First-principles data

According to DFT (PBE), westerveldite (FeAs) (biaxially strained by -1.2% in the (010) plane) has a total magnetic moment per atom of 0.00 μ_B/atom.

According to DFT (PBEsol), CdZnS2 (#156) has a volume of 21.9 Å³/atom.

According to DFT (PBE), Ta3MoO6 (#146) ([0001] axis strained by +1%, remaining dimensions unchanged) has a N(E) within ~0.2 eV of E_F of 0.539 states/eV per atom.

According to DFT (PBE), Nb2O5 (#55) has a D_calc of 3.578 g/cc, an average nearest-neighbor distance ⟨d_NN⟩ of 1.843 Å, an a of 5.707 Å, a lattice constant b of 12.09 Å and a c lattice constant of 3.574 Å. Measurements on Nb2O5 (monoclinic) find a density of 4.6 g/cm³.

According to DFT (PBEsol), Si2GeO6 (C222) (+2.25% biaxial strain in the (001) plane, other dimensions held) has a computed bandgap of 4.28 eV.

According to DFT (LDA), CuSbS2 (#62) ([100]–[001] shear strain: +5.4%) has a m_e* of 0.67 m₀.

According to DFT (PBE), Pb2SSe (P3m1) (on the lattice of Hg2SSe) (remark: without LO-TO splitting) has a highest-frequency Γ mode without LO–TO splitting of 276 cm-1.

At the DFT (PBEsol) level, Sc6CoTe2 (#189) shows an E_f of -0.71 eV per atom.

At the DFT (PBE) level, Cd2SSe (#156) (biaxially strained by +1.6% in the (10-10) plane) shows a volume of 28.4 Å³/atom.

At the PBEsol+D3(BJ) level, In2Ga2SSe3 (P3m1) shows a hole effective mass (harmonic mean over directions) of 0.151 m₀.

At the MACE-MPA-0 (machine-learned potential) level, Ru3IrO8 (#10) shows a lowest ω_opt(Γ) (< 0 if imaginary) of 100.5 cm-1.

At the DFT (PBEsol) level, CdMnSe2 (#6) (ε_biax = +3% in the (100) plane, all other strains zero) shows a total magnetic moment per atom of 0.00 μ_B/atom.

At the PET-OMat-S (machine-learned potential) level, RuAl2 (I4/mmm) shows a lowest ω_opt(Γ) (< 0 if imaginary) of 238.1 cm-1.

According to DFT (LDA), TaCo2Sn (Fm-3m) (remark: doubtful: the smearing may have much effect on the result) has a total magnetic moment per atom of 0.26 μ_B/atom.

At the PBE+U level, Lu2Mn2O5 (Pbam) shows a max. atomic spin moment m_s of 4.540 μB.

At the PBE+U level, NiHf2O5 (#63) shows a total magnetic moment per atom of 0.00 μ_B/atom.